Relaxed structures from a DFT study of an In vacancy near the interface of Al2O3 on cation-terminated In0.5Ga0.5As(001)

They can include metastable forms and reference structures, such as a clean host or a free molecule. Learned potentials proposed many of the starting structures, and made any amorphous part.

A periodic cell (Al116As96Ga56H4In55O196, charge -1), relaxed in HSE06:
523
Lattice="11.849 11.7451 0 -11.849 11.7451 0 0.4268 0.5867 31.418" pbc="T T T"
O 7.678 10.424 0.043
Ga 1.969 2.356 0.068
In -5.392 5.764 0.062
O -3.983 10.566 0.124
In 0.451 11.883 0.06
In -5.518 17.11 0.126
Ga -2.868 3.243 0.183
Ga 8.559 8.812 0.155
Ga -2.744 14.872 0.184
Ga 2.664 15.14 0.239
In -0.179 18.332 0.246
In -0.444 6.582 0.258
In 6.137 11.832 0.443
Ga -8.847 9.102 0.52
In -5.742 11.749 0.485
Ga -2.875 9.249 0.819
Ga 2.894 9.162 0.809
As 4.297 4.45 1.536
As 4.39 16.528 1.54
As 11.067 11.303 1.589
As -1.515 16.494 1.615
As -1.607 4.75 1.715
As -4.189 13.497 1.686
As 7.656 13.532 1.694
As -4.431 19.055 1.652
As 1.583 7.417 1.788
As -4.321 7.496 1.804
As 1.695 13.439 1.792
As 1.638 19.303 1.835
As -7.564 10.657 1.935
As -1.287 10.745 1.874
As 1.082 1.142 2.043
As 4.423 10.624 1.967
Ga 3.23 6.023 3.119
Ga 9.265 12.128 3.131
In -5.879 14.985 3.118
In 0.058 14.969 3.114
In 5.921 15.008 3.068
In 0.093 21.034 3.09
In 0.021 3.24 3.176
In -5.945 9.039 3.195
In 6.059 8.99 3.209
Ga -2.817 12.068 3.238
Ga -2.897 17.835 3.179
Ga 3.085 17.875 3.202
Ga -2.967 6.101 3.289
In 0.115 9.072 3.276
Ga 3.011 12.091 3.369
Ga -8.931 11.99 3.456
As 7.75 10.555 4.506
As -1.502 19.424 4.532
As 1.74 4.636 4.598
As -4.239 10.512 4.613
As 1.705 16.372 4.63
As -4.334 4.618 4.706
As -7.485 7.609 4.738
As -1.525 7.584 4.693
As 4.403 7.6 4.675
As -7.435 13.516 4.69
As 4.466 13.54 4.706
As -1.513 13.568 4.705
As -4.261 16.384 4.668
As -1.548 1.881 4.792
As 1.7 10.522 4.766
As -10.203 10.453 4.864
In 6.109 11.976 6.037
In 0.095 17.926 6.018
In 0.128 6.103 6.085
In 6.015 6.13 6.129
Ga -2.895 9.075 6.135
Ga 8.99 9.077 6.076
In -5.839 11.978 6.098
In 0.062 12.034 6.142
In 0.053 0.314 6.163
Ga -2.95 3.235 6.235
Ga 3.048 3.203 6.155
In -5.862 6.145 6.16
Ga 3.078 9.062 6.194
Ga -2.892 14.973 6.18
Ga 3.047 14.957 6.168
Ga -8.813 9.029 6.267
As 1.682 1.746 7.639
As -1.493 4.692 7.621
As 4.415 4.675 7.617
As -4.25 7.609 7.63
As 1.685 7.573 7.618
As 7.617 7.623 7.58
As -7.418 10.547 7.646
As -1.527 10.544 7.612
As 10.317 10.542 7.603
As 4.486 10.555 7.584
As -4.262 13.458 7.614
As 1.686 13.472 7.626
As 4.404 16.418 7.646
As -1.485 16.465 7.576
As 7.584 13.438 7.655
As 1.641 19.299 7.658
In 0.075 3.2 9.102
Ga 3.053 6.117 9.094
Ga -2.849 6.153 9.082
In 0.065 9.049 9.06
In -5.845 9.07 9.11
In 6.026 9.067 9.082
Ga -8.801 12.014 9.094
Ga -2.892 11.999 9.092
Ga 3.081 11.995 9.06
Ga 8.976 11.982 9.108
In -5.849 14.939 9.082
In 6 14.936 9.096
In 0.074 14.96 9.063
Ga -2.862 17.904 9.055
Ga 3.032 17.859 9.111
In 0.051 20.819 9.075
As -4.207 4.663 10.54
As -10.198 10.541 10.543
As 1.686 10.513 10.511
As -4.236 16.434 10.528
As 1.67 4.675 10.577
As -1.497 7.59 10.591
As 4.439 7.57 10.555
As -4.248 10.527 10.587
As 7.616 10.511 10.584
As 10.354 13.449 10.582
As -7.441 13.484 10.575
As -1.508 13.474 10.552
As 4.423 13.458 10.565
As 1.654 16.415 10.573
As -1.51 19.336 10.576
As 4.416 19.316 10.575
Ga -2.845 3.207 12.027
Ga 3.024 3.197 12.033
In -5.771 6.137 12.031
Ga -2.897 9.031 12.044
Ga 3.026 9.022 11.972
In -5.827 12.031 12.039
In 0.089 11.966 12
In 6.065 12.033 12.033
Ga 3.038 14.941 11.983
Ga -2.879 14.969 11.996
Ga 2.999 20.788 11.976
In 0.101 6.13 12.087
In 6.043 6.128 12.061
Ga 8.966 9.027 12.05
In 11.942 11.987 12.081
In 0.087 17.886 12.071
As -7.481 10.506 13.395
As 4.426 10.484 13.372
As 1.664 13.496 13.44
As 4.47 16.365 13.434
As 1.659 1.766 13.541
As 4.417 4.648 13.499
As -1.526 10.494 13.48
As 10.323 10.479 13.522
As 7.654 13.52 13.518
As -4.241 13.552 13.488
As -1.51 16.393 13.53
As 1.656 19.383 13.55
As -1.467 4.62 13.56
As -4.213 7.57 13.595
As 1.681 7.628 13.56
As -4.206 19.311 13.585
Ga 3.086 11.985 14.755
Ga 3.133 17.866 14.839
In -5.91 9.108 14.916
In 6.015 9.131 14.925
Ga -8.811 11.95 14.872
Ga -2.889 12.013 14.876
Ga 3.06 6.102 14.967
In -0.037 8.995 15.036
Ga 9.028 12.027 14.956
In -5.903 14.917 15.021
In 0.037 14.872 14.99
In 6.009 14.94 15.005
In 0.089 3.188 15.134
Ga -2.817 6.047 15.068
Ga -2.86 17.789 15.077
In -0.029 20.753 15.087
As 1.59 10.707 16.217
As -4.428 10.759 16.294
As 4.569 13.173 16.319
As 1.883 16.28 16.26
As 4.51 7.568 16.404
As 7.503 10.729 16.379
As -7.341 13.206 16.391
As 4.444 19.269 16.402
As 1.597 22.355 16.375
As 1.772 4.68 16.526
As -1.516 13.338 16.475
As 7.668 16.275 16.55
As 10.425 13.297 16.575
As -4.247 16.293 16.551
As -1.442 7.436 16.661
As -1.468 19.158 16.679
Ga -3.076 9.117 17.444
Ga 2.893 9.057 17.41
Ga 8.787 9.098 17.643
Ga 3.128 14.589 17.61
Ga 2.871 20.687 17.633
Ga -8.773 14.635 17.71
In -5.415 6.473 17.765
In 6.405 6.459 17.857
In 0.589 17.724 17.913
In 0.404 12.282 17.981
Ga 8.91 14.55 18.048
Ga -2.996 14.59 18.006
O 1.54 7.994 18.169
In -11.394 12.172 18.184
In 0.505 6.183 18.321
In -5.746 12.137 18.329
In 6.137 12.139 18.319
O 1.396 19.627 18.303
O -4.439 8.181 18.385
O 7.381 8.162 18.488
O 1.591 13.948 18.534
O 1.633 2.105 18.678
O -4.014 13.287 18.948
O 4.356 15.102 18.916
O -8.545 9.911 19.049
O -2.998 10.172 19.049
O 7.907 13.214 18.992
O -7.521 15.11 19.018
H -2.184 15.474 18.998
H -2.202 3.721 19.067
O 2.825 10.03 19.085
O 8.72 10.163 19.286
O 3.403 17.806 19.484
O 3.407 6.069 19.597
Al 1.39 8.981 19.598
O 4.346 12.479 19.573
O 5.71 10.279 19.704
O -7.456 12.486 19.671
O 0.681 16.513 19.698
O 0.748 4.63 19.8
Al -4.497 9.325 19.759
Al 7.182 9.32 19.834
O -5.88 10.412 19.772
Al 4.601 16.613 19.759
O 6.102 17.581 19.754
Al 4.589 4.864 19.86
O -0.284 9.38 19.868
O -0.198 11.821 19.904
O -5.769 17.611 19.858
Al 0.857 20.15 19.858
Al 1.14 14.81 20.005
O -0.614 21.047 20.017
Al -1.615 10.66 20.105
Al 4.029 10.827 20.135
O 11.672 11.733 20.111
Al 1.185 2.969 20.153
Al -7.65 10.804 20.194
Al 10.136 10.725 20.289
O -0.036 6.974 20.467
Al 4.4 14.027 20.546
Al -7.466 14.011 20.654
Al 8.064 13.229 20.823
Al -3.835 13.261 20.765
O -0.367 14.32 20.781
O -0.008 18.911 20.838
O -0.334 2.504 20.911
O 6.306 13.957 20.898
O 2.256 20.127 20.935
O 2.296 8.347 20.973
O -5.565 13.992 20.955
O 2.594 14.747 21.01
Al 3.147 18.637 20.95
Al 3.136 6.848 21.085
O -2.264 12.273 21.093
O 2.634 2.971 21.169
O -4.595 8.203 21.175
Al 0.495 17.33 21.242
Al 0.487 5.538 21.272
Al -5.591 6.715 21.312
O 7.186 8.269 21.286
Al -0.816 8.357 21.328
O 9.634 12.299 21.268
O 4.777 15.781 21.337
Al 6.214 6.746 21.431
O -2.253 9.536 21.354
O -3.27 14.885 21.494
O 8.599 14.862 21.549
O -7.065 15.816 21.453
Al -0.416 12.639 21.572
Al -0.92 20.295 21.7
O 9.526 9.799 21.753
O -8.564 10.666 21.814
O 3.182 10.67 21.78
Al 11.467 12.627 21.823
O 7.362 11.928 21.943
Al -1.548 15.068 21.909
Al 6.742 15.441 21.904
Al -5.123 15.466 21.95
O 2.177 17.444 21.936
O 4.607 18.692 21.923
Al -1.514 3.3 22.005
O 2.137 5.697 22.037
O -4.469 11.999 21.971
O 4.588 7.001 22.083
O 4.299 12.983 22.139
O -0.902 16.709 22.153
O -0.862 4.932 22.258
O 1.247 12.735 22.336
O -7.524 12.985 22.267
O 6.969 17.192 22.333
Al 3.082 15.851 22.372
O -4.872 17.212 22.396
Al 3.117 4.143 22.512
O -1.917 7.414 22.471
Al -3.318 8.567 22.481
O 0.342 9.075 22.526
Al 2.154 9.301 22.462
Al 2.198 21.089 22.45
O -10.571 12.686 22.564
Al 5.982 12.841 22.578
O -2.06 19.235 22.597
Al 8.368 8.653 22.663
Al -5.837 12.887 22.66
O 0.388 21.016 22.688
Al -2.852 11.552 22.806
Al 2.856 12.157 22.785
Al 9.012 11.425 22.914
Al -8.936 12.089 22.932
O -0.972 11.489 22.975
O -0.836 14.125 23.229
O -0.781 2.35 23.331
O 10.901 11.555 23.347
O 6.5 14.444 23.343
O -5.277 14.49 23.409
Al -1.579 17.77 23.426
Al -1.533 6.064 23.513
O 1.589 15.538 23.526
O 2.933 19.834 23.543
O -3.25 9.989 23.634
O 4.167 16.488 23.642
O 1.675 3.807 23.679
O 2.87 8.175 23.654
Al 1.023 13.852 23.746
Al 3.851 18.295 23.694
O 4.207 4.878 23.76
O -4.208 7.713 23.832
Al -0.061 10.27 23.783
Al 3.846 6.681 23.925
O 7.482 7.689 23.913
O 8.334 10.008 23.877
Al 1.13 2.124 23.974
Al -4.537 6 24.021
O 1.767 10.426 24.017
O -2.984 12.949 23.975
O 8.832 12.934 23.972
Al -4.452 17.712 24.067
O 2.05 22.121 24.101
O -2.847 16.876 24.22
Al 0.118 22.153 24.191
O -2.864 5.204 24.261
O 2.779 13.099 24.313
O -0.041 6.403 24.428
O -5.648 12.243 24.415
O 6.142 12.201 24.363
O -9.033 13.096 24.439
O -0.126 18.124 24.377
Al -4.489 13.548 24.645
Al 7.315 13.521 24.569
Al 1.179 16.89 24.644
O 5.362 18.499 24.603
Al 1.264 5.195 24.763
Al 10.338 13.402 24.909
Al -1.524 13.472 24.905
O 5.178 6.894 25.037
Al 2.507 20.631 25.041
Al -3.612 8.976 25.076
Al 2.353 9.101 25.071
O 2.629 17.733 25.131
O -1.086 21.136 25.064
O -0.817 9.612 25.22
O 0.247 13.233 25.204
Al 5.077 16.423 25.169
O 6.83 16.506 25.197
O 2.686 6.031 25.344
Al 7.999 8.872 25.253
Al -6.785 16.562 25.33
O -5 16.617 25.319
O -5.474 9.575 25.351
O 0.264 1.842 25.543
O -2.319 7.589 25.505
Al -0.583 19.496 25.606
Al -3.325 4.127 25.728
Al -0.431 7.811 25.679
O 6.245 9.522 25.661
O -2.517 19.2 25.655
O -1.688 3.328 25.821
Al -6.319 8.098 25.755
Al 5.983 11.246 25.842
Al 3.645 13.295 25.844
O -1.583 15.142 25.786
Al -3.279 15.902 25.763
Al -5.775 11.242 25.877
Al -8.14 13.289 25.946
O 4.589 14.838 25.928
O -7.2 14.873 26.001
O 7.751 14.234 26.066
O -3.988 14.288 26.113
O 1.122 20.281 26.065
O 0.286 22.829 26.079
O 1.227 8.369 26.183
O 3.62 9.023 26.22
O 1.054 16.094 26.227
O 3.824 20.254 26.15
O 1.124 4.386 26.326
Al 5.246 8.187 26.29
O 9.708 12.204 26.285
O -2.075 12.271 26.277
Al 10.189 10.442 26.504
O 4.534 11.929 26.535
O -7.282 11.834 26.55
O -3.225 9.723 26.672
Al -1.539 10.533 26.704
O 8.577 9.656 26.794
Al 0.716 12.841 26.826
O 4.572 17.177 26.811
Al -0.257 3.424 26.905
Al 2.67 16.865 26.86
Al -2.418 6.646 26.999
O -0.66 6.615 27.019
O -5.19 7.464 26.976
O -0.639 18.32 27.002
Al 2.675 5.16 27.098
O 4.603 5.406 27.052
O 0.257 11.219 27.062
Al -11.112 12.595 27.058
O -9.474 13.33 27.122
O 2.361 13.322 27.091
Al -0.384 15.464 27.071
O -3.173 5.085 27.242
O 6.862 11.992 27.241
O -4.905 12.057 27.22
Al -2.406 18.344 27.163
O 6.788 7.474 27.264
Al 8.352 12.971 27.299
O -3.048 16.743 27.347
Al -3.375 12.983 27.379
Al 0.817 21.65 27.395
Al 2.549 8.226 27.539
Al 4.83 15.515 27.682
Al 3.023 19.703 27.685
Al -6.951 15.414 27.773
O 2.049 18.238 27.795
O -0.293 13.876 27.858
O -0.825 21.19 27.863
O -0.42 1.979 28.012
O 1.991 6.551 28.043
Al -4.169 8.825 28.021
O 4.422 7.847 28.088
O 3.08 15.646 28.124
Al 5.76 18.112 28.108
Al 5.784 6.263 28.174
Al 7.911 8.714 28.193
O -0.993 9.485 28.215
O 3.166 3.856 28.272
Al 5.343 12.31 28.344
O 2.266 21.112 28.324
Al 0.285 6.153 28.396
O -2.908 7.492 28.386
O -5.745 9.679 28.433
Al -6.47 12.09 28.404
O 6.25 16.39 28.437
Al 0.422 17.999 28.352
O 0.966 23.17 28.404
O -0.082 4.426 28.536
O -6.922 13.841 28.484
O 4.856 13.979 28.469
O 8.636 14.459 28.47
O -5.476 16.286 28.488
Al 0.352 10.492 28.636
O -2.947 14.354 28.57
O -2.696 19.195 28.623
O 4.385 19.193 28.6
O 1.944 9.591 28.677
Al -8.762 13.714 28.73
Al 3.029 13.821 28.716
Al 7.978 16.074 28.735
O -0.027 16.318 28.65
O -2.604 12.019 28.813
Al -3.761 15.884 28.792
O 9.082 12.116 28.862
O 6.566 9.635 28.976
O 3.689 11.969 29.093
Al 10.031 13.568 29.133
O -8.164 11.927 29.152
Al -1.348 13.24 29.205
Al -1.816 8.459 29.429
Al -9.527 10.877 29.381
Al -1.392 20.311 29.361
Al 5.303 8.536 29.491
O -3.372 9.487 29.509
O -5.323 7.131 29.632
Al -6.45 8.555 29.575
O 8.903 9.573 29.584
Al 7.836 11.05 29.643
O -0.023 19.087 29.594
O -0.405 7.107 29.66
Al 3.034 10.528 29.723
O -0.104 11.855 29.713
Al -3.783 11.134 29.782
O -5.329 12.021 29.845
O 6.418 12.151 29.808
O 1.705 2.157 29.859
Al 0.395 3.397 29.907
O 6.006 6.944 29.853
O 1.716 13.965 29.901
Al 0.626 15.35 30.028
O -1.246 2.785 30.501
O -3.591 4.793 30.452
O 4.157 9.369 30.494
O -3.551 16.411 30.499
O -0.958 14.492 30.559
H 4.099 15.11 30.634
O 2.098 22.167 31.001
O -7.008 8.94 31.113
O 1.484 16.486 31.055
O 1.172 4.303 31.189
O -1.374 8.782 31.156
O 2.161 10.824 31.212
O -1.187 20.533 31.189
H -7.912 14.557 31.312
